BaPtP (P213), (111) surface, ending in Ba over Pt / r2SCAN / electron work function: 2.75 eV
MgAgAu4(001) surface (C2/m), MgAu2-terminated, with AgAu2 beneath / r2SCAN / electron work function: 4.53 eV
YAuAl (Pnma), (001) surface, ending in Al over Au / r2SCAN / electron work function: 4.28 eV
La2Pt3Al4Si2(130) surface (Cmmm), La-terminated, with Al beneath / r2SCAN / electron work function: 3.13 eV
NiPt2 (I4/mmm), (001) surface, ending in Pt over Ni / r2SCAN / electron work function: 5.51 eV
ZrCr2 (I41/amd), (110) surface, ending in Zr over 2 Cr / r2SCAN / electron work function: 3.66 eV
Ca2Ni12P7(0001) surface (P-6), CaNi6P3-terminated, with CaNi6P4 beneath / r2SCAN / electron work function: 4.24 eV
SnNbSe2(10-11) surface (P6_3/mmc), Sn-terminated, with Se beneath / r2SCAN / electron work function: 4.33 eV
HoCu4Ag(111) surface (F-43m), Ho-terminated, with Cu beneath / r2SCAN / electron work function: 3.15 eV
SmCuSn(10-12) surface (P6_3mc), terminated by half a plane of Cu, with Sn and 2 Sm beneath / r2SCAN / electron work function: 3.41 eV
SrLaO2(O2) (Cm), (110) facet, La-terminated, with O beneath / r2SCAN / electron work function: 2.53 eV
TbMgSn(110) surface (I4/mmm), terminated by half a plane of Mg, with TbSn beneath / r2SCAN / electron work function: 3.85 eV
Co2B (Pnma), (100) surface, ending in half a plane of Co over Co and 2 B / r2SCAN / electron work function: 4.27 eV
Cu3Co(PO4)4(10-1) surface (Pm), terminated by 3 O, with Cu beneath / r2SCAN / electron work function: 8.03 eV
Ba2MnIr3O12(0001) surface (R-3m), terminated by half a plane of Mn, with Ba beneath / r2SCAN / electron work function: 4.12 eV
NiAuBi2(10-11) surface (P-3m1), Bi-terminated, with Au beneath / r2SCAN / electron work function: 4.26 eV
ScPtSi(100) surface (Pnma), terminated by half a plane of Sc, with PtSi beneath / r2SCAN / electron work function: 2.65 eV
Lu3SnC(110) surface (Pm-3m), terminated by half a plane of Lu, with LuSnC beneath / r2SCAN / electron work function: 2.92 eV
Cu3VTe2Se2(021) surface (Cmm2), V-terminated, with Se beneath / r2SCAN / electron work function: 4.39 eV
Mn3Al2Si3(001) surface (P-1), terminated by half a plane of Si, with Mn and Al beneath / r2SCAN / electron work function: 4.16 eV
CaAuSi (Imm2), (001) surface, ending in half a plane of Ca over 2 Au / r2SCAN / electron work function: 3.32 eV
Zr2InN MAX phase(10-11) surface, terminated by half a plane of N, with In beneath / r2SCAN / electron work function: 3.81 eV
Y2Co3Ni (R-3m), (0001) surface, ending in half a plane of Ni over Y / r2SCAN / electron work function: 2.94 eV
YMgAu4(001) surface (C2/m), Mg-terminated, with Au beneath / r2SCAN / electron work function: 3.31 eV
Ba12RhPd5(001) surface (C2/m), terminated by 3 Ba, with 3 Pd beneath / r²SCAN+rVV10 / electron work function: 2.44 eV
ZrFe4Si2 (Pnnm), (010) surface, ending in Zr over Fe / r2SCAN / electron work function: 3.52 eV
YbC2 (I4/mmm), (001) surface, ending in C over Yb / r2SCAN / electron work function: 4.39 eV
Sr5Ag2Zn (I4/mcm), (110) surface, ending in Sr4Ag2 over Ag / r2SCAN / electron work function: 2.76 eV
La5Si4 (P41212), (001) surface, ending in La over Si / r2SCAN / electron work function: 2.59 eV
Pu2Pt2In(110) surface (P4/mbm), Pu-terminated, with Pt beneath / r2SCAN / electron work function: 2.94 eV
La4AsS3 (I4/mmm), (101) surface, ending in LaS over LaAs / r²SCAN+rVV10 / electron work function: 2.25 eV
Au2NbVS4(10-10) surface (P-6m2), V-terminated, with Au2S4 beneath / r2SCAN / electron work function: 4.77 eV